[ωB97X-D3(BJ)] entrance-channel complex of the gas-phase NbCl5 + CH3OH → Nb(CH3O)Cl4 + HCl protolysis, spin singlet: Nb-Cl distance (bond that the reaction breaks) = 2.34 Å, Nb-Cl Mayer bond order (bond that the reaction breaks) = 1.04, H-O distance (bond that the reaction breaks) = 0.97 Å, H-O Mayer bond order (bond that the reaction breaks) = 0.93, Nb-O distance (bond that the reaction forms) = 2.29 Å, Nb-O Mayer bond order (bond that the reaction forms) = 0.32
[ωB97X-D3(BJ)] gaseous NbCl4, name: niobium tetrachloride: Nb-Cl distance (center to ligand) = 2.262 Å, smallest Cl-Nb-Cl angle = 106 degrees, largest Cl-Nb-Cl angle = 117 degrees
[ωB97X-D3(BJ)] ligand-exchange intermediate for NbCl5(g) + Al(C2H5)3(g) → Nb(C2H5)Cl4(g) + Al(C2H5)2Cl(g), 2S+1 = 1, both reactant-side and product-side bonds present: Nb-Cl distance (bond that the reaction breaks) = 2.54 Å, Nb-Cl Mayer bond order (bond that the reaction breaks) = 0.63, Al-C distance (bond that the reaction breaks) = 2.16 Å, Al-C Mayer bond order (bond that the reaction breaks) = 0.43, Nb-C distance (bond that the reaction forms) = 2.37 Å, Nb-C Mayer bond order (bond that the reaction forms) = 0.67
[ωB97X-D3(BJ)] homogeneous gas reaction in which NbF5 and Al(CH3)2Cl swap ligands to yield NbClF4 and Al(CH3)2F: Nb-Cl distance (new bond in the first product) = 2.25 Å, Nb-Cl Mayer bond order (new bond in the first product) = 1.12, Hirshfeld charge on the Nb in the first product = 1.06 e, Al-F distance (new bond in the second product) = 1.67 Å, Al-F Mayer bond order (new bond in the second product) = 1.06, Hirshfeld charge on the Al in the second product = 0.65 e